Simulation summary

## gaseous Y(NH2)(OEt)2, name: amidodiethoxoyttrium
B2GP-PLYP-D3(BJ)//ωB97X-D3(BJ) results
remark: not checked against measurements
vertical ionization energy: 8.65 eV
adiabatic ionization energy: 7.90 eV
vertical electron affinity: 0.15 eV
adiabatic electron affinity: 0.38 eV
anion vertical detachment energy: 0.57 eV

## gaseous LaCl3(thf), name: trichloro(tetrahydrofuran)lanthanum
B2GP-PLYP-D3(BJ)//ωB97X-D3(BJ) results
remark: not checked against measurements; an electronic state is unsure
vertical ionization energy: 10.63 eV

## gaseous Co(CO)2(NO)(PMe3), name: dicarbonyl(nitrosyl)(trimethylphosphine)cobalt
PBE0-D3(BJ)//ωB97X-D3(BJ) results
remark: not checked against measurements
vertical ionization energy: 7.34 eV
adiabatic ionization energy: 6.90 eV
adiabatic electron affinity: 0.56 eV
anion vertical detachment energy: 1.27 eV

## gaseous Si(OH)(OMe)3, name: hydroxytrimethoxysilane
CCSD(T)//ωB97X-D3(BJ) results
remark: not checked against measurements
vertical ionization energy: 10.78 eV
adiabatic ionization energy: 9.88 eV

## gaseous SnF4(CO), name: carbonyltetrafluorotin
CCSD(T)//ωB97X-D3(BJ) results
remark: not checked against measurements
vertical ionization energy: 14.60 eV
vertical electron affinity: 0.89 eV
adiabatic electron affinity (the anion is in loosely held pieces): 2.22 eV
anion vertical detachment energy (the anion is in loosely held pieces): 4.05 eV

## gaseous Fe(O2CH)2, name: bis(formato)iron
CCSD(T)//ωB97X-D3(BJ) results
remark: not checked against measurements
vertical ionization energy: 9.28 eV
adiabatic ionization energy: 8.72 eV
adiabatic electron affinity (the anion is rearranged): 1.07 eV
anion vertical detachment energy (the anion is rearranged): 2.18 eV

## gaseous GeF4(PH3), name: tetrafluoro(phosphine)germanium
CCSD(T)//ωB97X-D3(BJ) results
remark: not checked against measurements
vertical ionization energy: 11.71 eV
adiabatic ionization energy (the cation is in loosely held pieces): 9.56 eV
adiabatic electron affinity (the anion is in loosely held pieces): 1.41 eV
anion vertical detachment energy (the anion is in loosely held pieces): 3.84 eV